Compound	Space group	Functional	Remark	Result
CoCuAl3	P3m1	DFT-PBEsol	without LO-TO splitting	top optical phonon 384 cm⁻¹
cubic BAs	F-43m	DFT (LDA)	-	hole mass (harmonic mean over directions) 0.234 m_e
Hf$_3$N$_4$Zr	#221	DFT-PBEsol	-	resistivity at 300 K 11.0 μΩ cm
Al$_2$CoCu	#225	DFT-PBEsol	-	energy of formation -0.38 eV per atom
AlAs$_4$GaIn$_2$	#111	DFT-PBEsol	without LO-TO splitting	top optical phonon 335 cm⁻¹
Si7Ge	P-43m	DFT-PBEsol	-	longitudinal speed of sound in a polycrystal 7.889 km/s; transverse speed of sound in a polycrystal 4.683 km/s; elastic Debye temperature 565.8 K
B2AsN	P-4m2	DFT-PBEsol	-	elastic constant C44 202.3 GPa; Poisson's ratio (Hill average) 0.166; Vickers hardness (empirical estimate) 26.78 GPa; longitudinal speed of sound in a polycrystal 9.531 km/s; transverse speed of sound in a polycrystal 6.033 km/s; elastic Debye temperature 935.6 K
rock-salt CaS	Fm-3m	PBE+D4	-	mean electron mass 0.42 electron masses